[DFT (r2SCAN)] orthorhombic Br2 Ga1 Ni1 S2 (Pmm2), two-dimensional (2D) nanosheet, 1 layer: spin polarization near the Fermi level = 62.07 %
[DFT-PBEsol] C1b NiMnSb, (110)-oriented surface, 10.3 Å film (remark: doubtful: the average over energy may be far from the value at the Fermi level itself, and can even change the other way): spin polarization near the Fermi level = 69.47 %